Q: What does RPBE//r2SCAN+rVV10 give for the reaction SiH2Cl2(g) → SiHCl2* + H* (dissociative adsorption) at the two atoms of one dimer (bare Si and bare Si) on clean strained-Si (001) surface (2×1, +3.0% in-plane strain) (surface supercell of 2.51 nm²) (remark: not checked against measurements)?
A: The ΔE_ads before reaction (negative if bound) is 0.21 eV and the energy change on going from the separated reactants to the product is -1.72 eV.

Task: estimate the rev-vdW-DF2//r2SCAN+rVV10 result for the ligand transfer F* + SiCl2(CH3)2 → Cl* + SiFCl(CH3)2, which hands Cl to a top Al atom (originally bonded to 2 O and 2 F) on F-covered amorphous Al2O3 (7.2 F atoms/nm²) (cell area 1.11 nm²) (remark: not checked against measurements; one patch of a glass that a learned potential made; the surface is metastable, as it has a lower form).
Answer: adsorption energy of the reactant in the initial state, negative when bound -0.70 eV, net reaction energy including product desorption, relative to the separated reactants -0.18 eV, energy change from the separated reactants to the products as adsorbed, desorption not included -0.75 eV and desorption energy of the gaseous reaction product 0.57 eV

Task: estimate the RPBE//r2SCAN+rVV10 result for the reaction Ge2H6(g) → GeH3* + GeH3* (dissociative adsorption) at the two atoms of one dimer (bare Si and bare Si) on Si0.5Ge0.5(001)-(2×1):H, with the reaction site excluded from the H coverage (surface supercell of 2.46 nm²) (remark: not checked against measurements; one random arrangement of the alloy).
Answer: ΔE_ads before reaction (negative if bound) 0.24 eV and energy change on going from the separated reactants to the product -1.80 eV

Q: What does rev-vdW-DF2//r2SCAN+rVV10 give for the etch step *Ga + *AsH2 + HF(g) → *Ga-F + AsH3(g) (HF turning AsH2 into AsH3; once the site has reacted with 1 HF) on GaAs(110), with one OH on each top Ga and one H on each top As (cell area 1.35 nm²) (remark: not checked against measurements; the surface is metastable, as it has a lower form)?
A: The adsorption energy of the reactant in the initial state, negative when bound is -0.89 eV.